{"formula": "Ta2Se3", "sg": "P2_1/m, no. 11", "case": "+1.5% equibiaxial strain in (001)", "xc": "r²SCAN", "maximum distance from Se to its first-shell neighbors [Å]": 3.185, "strain along the (001) plane normal [%]": -0.873}
{"formula": "Ge7Se6Te", "sg": "C2/m, no. 12", "case": "at 6 GPa", "xc": "r²SCAN", "maximum distance from Se to its first-shell neighbors [Å]": 2.779, "volume strain εV [%]": -8.126}
{"formula": "ZnV2Se4", "sg": "C2/m", "case": "+1.5% biaxial strain in the (001) plane", "xc": "r²SCAN", "maximum distance from Se to its first-shell neighbors [Å]": 2.785, "strain along the (001) plane normal [%]": -1.008}